First-principles data

According to B3LYP-D4/C-PCM with no outer waters, the water-solvated [Zr(CHO2)(OH)3(H2O)2] complex (distorted octahedral, singlet, ligand bound by 1 carboxyl O; ligand, in any protonation state: formate) has a bond length from Zr to the ligand's carboxyl O of 2.191 Å, a shortest bond length from Zr to hydroxide of 1.985 Å, a longest bond length from Zr to hydroxide of 2.003 Å, a shortest bond length from Zr to water of 2.312 Å and a longest bond length from Zr to water of 2.356 Å.
According to B3LYP-D4/C-PCM with no outer waters, the water-solvated [Zr(C2F3O2)(OH)3(H2O)2] complex (distorted octahedral, singlet, ligand bound by 1 carboxyl O; ligand, in any protonation state: trifluoroacetate) has a bond length from Zr to the ligand's carboxyl O of 2.235 Å, a shortest bond length from Zr to hydroxide of 1.991 Å, a longest bond length from Zr to hydroxide of 1.996 Å, a shortest bond length from Zr to water of 2.297 Å and a longest bond length from Zr to water of 2.343 Å.